First-principles data

We ran r2SCAN on an O atom (neighbours Ga at 1.84 Å (which has 4 O), Zn at 1.89 Å (3 O), In at 2.09 Å (4 O); 2.82 Å from the defect) at an O vacancy (charge +2; the missing O was bonded to 1 In, 1 Ga and 1 Zn; nearest metals In at 2.3 Å, Zn at 2.4 Å, Ga at 2.7 Å, Zn at 2.9 Å and Zn at 3.5 Å) in low-density a-InGaZnO4 model with ρ = 4.75 g·cm⁻³ (remark: not checked against measurements; a learned potential made the glass; includes a lasting rearrangement of the glass; without the cell's charged background, about 0.2 eV higher per unit of positive charge; with the core hole its sign may differ) and found that its O 1s binding energy shift in the initial-state approximation, relative to the O mean in the pristine film is 0.91 eV and its initial-state O 1s core-level binding energy shift relative to the same atom in the defect-free structure is 0.65 eV.
When an O atom (bonded to 4 In; 3.31 Å from the defect) at an O vacancy holding one H (charge +1; as H on metal; the missing O was bonded to 4 In; nearest metals In at 2.0 Å, In at 2.5 Å, In at 2.6 Å, In at 3.0 Å and In at 3.7 Å) in In2O3 with an amorphous structure is calculated with r2SCAN (remark: not checked against measurements; a learned potential made the glass; without the cell's charged background, about 0.2 eV higher per unit of positive charge; with the core hole its sign may differ), the O 1s binding energy shift in the initial-state approximation, relative to the O mean in the pristine film is 0.23 eV and the initial-state O 1s core-level binding energy shift relative to the same atom in the defect-free structure is -0.02 eV.